We ran HSE06 on r2SCAN geometries on an extra Ru atom in amorphous TiO2 (charge +2, Fermi level at mid-gap, mean over cells' lowest sites) (remark: not checked against measurements; a learned potential made the glass) and found that its solution energy (against a free Ru atom) is -5.81 eV.

When *CH3O → *CH3 + *O on the Al/Sc-terminated Al3Sc(111) facet is calculated with rev-vdW-DF2, the C-O distance in the transition state (breaking bond) is 2.08 Å, the magnitude of the transition state's imaginary frequency (rigid slab) is 486 cm-1, the net Bader charge on the adsorbate in the transition state is -1.41 e and the zero-point correction to the forward barrier is -0.14 eV.

When a surface Al atom (bonded to 5 O, and to O of the adsorbate; 1.8 Å below the adsorbate-free surface's top heavy atom) beside intact adsorbed Ti(OMe)4 on am-Al2O3 with a surface OH concentration of 7.2 per nm² (adsorbed at a surface density of 0.90 × 10¹⁴ per cm²) is calculated with r2SCAN+rVV10 (remark: one small patch, and a learned potential made the glass; the surface is metastable, as it has a lower form), the shortest bond length Al-O is 1.82 Å, the longest bond length Al-O is 2.16 Å and the bond length Al-O (to the adsorbate) is 1.88 Å.

When Va_Ni-mediated Nb_Ni diffusion in MnP-type NiSi (path: the lowest for long-range travel along one line) is calculated with RPBE (remark: a rival form or path lies close; not checked against measurements), the lowest principal value of the saddle's elastic dipole less the ground state's orientation average (positive if it expands the crystal) is -4.1 eV, the middle principal value of the saddle's elastic dipole less the ground state's orientation average (positive if it expands the crystal) is -0.8 eV and the highest principal value of the saddle's elastic dipole less the ground state's orientation average (positive if it expands the crystal) is 15.4 eV.

When the palladium–hydrogen complex (Pd_Si–H_i) in Si (spin state with total moment 0 μB for defect charge +1 and 1 μB for defect charge 0) is calculated with HISS (remark: such barriers missed their lab check, and real ones can be far lower), the Marcus capture barrier (electron capture at charge +1) is 1.04 eV and the Marcus capture barrier (hole capture at charge 0) is 0.38 eV.

We ran LAK on r2SCAN geometries on a Zn atom (neighbours O at 1.89, 1.94 and 1.96 Å; nearest metal In at 2.97 Å; 1.82 Å from the defect) at an O vacancy (charge +1; the missing O was bonded to 2 In and 2 Zn; nearest metals In at 1.8 Å, Zn at 1.8 Å, Zn at 2.4 Å, In at 2.4 Å and Zn at 3.7 Å) in non-crystalline In–Ga–Zn oxide with [In]:[Ga]:[Zn] = 2:1:3 (remark: a learned potential made the glass; it may ionize in a larger cell; this form is never the stable one in HSE06) and found that its net s spin on the atom (in its PAW sphere) is 0.015 electrons, its net p spin on the atom (in its PAW sphere) is 0.033 electrons and its net d spin on the atom (in its PAW sphere) is 0.018 electrons.

We ran ωB97M-V//ωB97X-D3(BJ) on the splitting of gaseous GeI⁻ into a neutral germanium atom and a singly charged iodine anion (remark: not checked against measurements; an atom's spin-orbit lowering may be too small) and found that its dissociation energy at 0 K is 1.31 eV.

We ran PBEsol on pseudomorphic W on clean TiC(100) (remark: the same calculation in r2SCAN+rVV10 missed its lab check on wetting) and found that its energy per atom to add monolayer 1 from the unstrained bulk metal (negative if it wets) is 1.65 eV, its energy per atom to add monolayer 2 from the unstrained bulk metal is -0.08 eV, its energy per atom to add monolayer 3 from the unstrained bulk metal is 0.36 eV, its change in surface energy from the first monolayer, against the bulk metal is 2.83 J/m² and its binding energy per atom of the first monolayer against free atoms (positive if bound) is 7.49 eV.

We ran rev-vdW-DF2 on the reaction 2 Ru(acac)2(CO)2(g) + 9 SiH2Cl2(g) → Ru2Si3(s) + 6 SiCl2(g) + 6 C2H2(g) + 12 CO(g) + 14 H2(g) + 6 HCl(g) (acac: acetylacetonate) (remark: this method missed its lab check, putting depositions too far uphill) and found that its electronic reaction energy is 40.74 eV, its reaction free energy with each gas at 1 bar (200 °C) is 14.54 eV, its reaction free energy with each gas at 1 bar (300 °C) is 9.86 eV and its reaction free energy with each gas at 1 bar (400 °C) is 5.17 eV.

When gaseous Cu(CO)2⁺ (singlet, cation of: dicarbonylcopper) is calculated with ωB97X-D3(BJ), the Hirshfeld charge on the Cu atom is 0.58 e and the Hirshfeld charge on each carbonyl ligand is 0.21 e.

When In_Hf point defect close to the interface of amorphous HfO2 on amorphous InGaZn4O7 (distance to interface 1 = 5.8 Å, in a-HfO2, O coordination number 7) is calculated with HSE06 (remark: one site in one model), the net spin moment (charge state -1) is 0.00 μB, the length of the In atom's shortest bond, to O (charge state -1) is 2.155 Å and the intrinsic atomic orbital (IAO) charge of the In atom (charge state -1) is 1.15 e.

When the aqueous cleavage of the Si-F bond of Si(OSiH3)3-F (a cluster model of fluorinated SiO2) by water (helped by NH4⁺) (3 additional explicit water molecules, 1 M etchant, associative mechanism) is calculated with ωB97M-V/C-PCM//B3LYP-D4 (remark: this method missed its lab check; the change with temperature is unreliable), the log10 of the Eyring rate per bond in s⁻¹ (80 °C, 1 mol/L of etchant) is -3.6.

When an O atom (neighbours Ga at 1.81 Å (which has 4 O), Ga at 1.87 Å (4 O), In at 2.23 Å (6 O)) in low-density amorphous InGaZnO4 (5.24 g/cm³) (pristine structure from quench run 3, 1 eV line broadening, absolute energy scale set by the measured peak of ZnO) is calculated with r2SCAN with a full core hole (remark: such values missed their lab check; a learned potential made the glass), the onset of the O K-edge absorption (where the cross-section reaches 0.25 Mb) is 532.32 eV, the centroid of the O K-edge absorption (over 528 to 548 eV) is 538.52 eV, the peak energy of the O K-edge absorption (1st of 2 peaks) is 536.4 eV and the peak energy of the O K-edge absorption (2nd of 2 peaks) is 546.3 eV.

We ran scalar-relativistic r2SCAN on an isolated pair of neutral Ca and Zr atoms (lowest electronic state found, spin-unrestricted) and found that its expectation value of S² (0.25 Å apart) is 2.01, its expectation value of S² (0.3 Å apart) is 6.20, its expectation value of S² (0.35 Å apart) is 2.03, its expectation value of S² (0.4 Å apart) is 2.09, its expectation value of S² (0.45 Å apart) is 2.08 and its expectation value of S² (0.5 Å apart) is 2.07.

We ran HSE06 on NiTaGe (Pnma) (at the r2SCAN equilibrium geometry, lattice constants ordered b < a < c) and found that its mean Fermi velocity is 4.47 ×10⁵ m/s.

When a substitutional selenium impurity at the oxygen site in baddeleyite-type HfO2 (at the O site with 4 Hf neighbors (average distance 2.20 Å), spin moment 0 μB in the +6 charge state and 1 μB in the +5 charge state, with the +6 charge state in a metastable structure) is calculated with HSE06 (remark: it has rearranged away from the named sites; one charge is never the lowest (negative U); an unsure charge correction; the host also self-traps holes; such energies were too low in their lab check), the vertical photoionization energy (hole release from charge +6) is 3.77 eV.